Computed values

Q: What does r2SCAN+D4 give for C₉H₃Cl₂NO₂S in C2/c?
A: The ΔHf is -0.14 eV per atom.

Q: What does LDA give for Li₇NbO₆ in R3?
A: The hole effective mass mh* harmonically averaged over directions is 1.159 m0.

Q: What does HSE06 give for Hf₃Zr₃Ge₂Si in P6̄2m?
A: The DOS near EF (about ±0.2 eV) is 0.302 states/eV per atom.

Task: estimate the optB88-vdW result for Ba3CaS4 in Pmma.
Answer: hole effective mass mh* harmonically averaged over directions 0.554 m0

Task: estimate the rev-vdW-DF2 result for SnMo₂S₅Te in P3m1 (remark: doubtful: the cell is unstable against strain in DFT).
Answer: elastic stiffness coefficient c11 165.2 GPa, elastic stiffness coefficient c12 54.15 GPa, elastic stiffness coefficient c13 13.71 GPa, elastic stiffness coefficient c33 42.77 GPa and elastic stiffness coefficient c44 -37.53 GPa

Task: estimate the LDA result for C14 TiCr2 in P63/mmc.
Answer: DOS near EF (about ±0.4 eV) 0.800 states/eV per atom

Task: estimate the MACE-MPA-0 (machine-learned potential) result for Ag₂MnSiSSe₃ in Cm.
Answer: ΔHf -0.36 eV per atom

Task: estimate the LDA result for C₁₂H₄F₄At₂O₂ in P1̄.
Answer: hole effective mass mh* harmonically averaged over directions 4.360 m0

Task: estimate the r2SCAN+D3(BJ) result for Al₂SeS in P6̄m2.
Answer: atomic volume 23.2 Å³ per atom

Q: What does PBEsol give for Lu₈Fe₂InGa₅ in I4/mmm?
A: The atomic volume is 19.8 Å³ per atom.

Q: What does PET-OMat-S (machine-learned potential) give for PbGa₂ in I4/mmm?
A: The incompressibility is 35 GPa.

Q: What does HSE06 give for CsFeI₂Br in C2/m (ferromagnetic alignment)?
A: The magnetization M is 0.80 μB/atom.

Q: What does LDA give for B4BiAsSb2 in Amm2 (+1.6% biaxial strain in the (001) plane)?
A: The theoretical energy band gap is 0.31 eV.

Q: What does r2SCAN give for PbB₂S₄ in I422?
A: The atomic volume is 19.3 Å³ per atom.

Task: estimate the r2SCAN result for Nb₈Re in I4/mmm (external pressure of 12 GPa).
Answer: volumetric change -5.491 %

Q: What does HSE06 give for In₃NbO₇ in C222₁?
A: The theoretical minimum direct band gap is 2.801 eV and the hole effective mass mh* harmonically averaged over directions is 1.422 m0.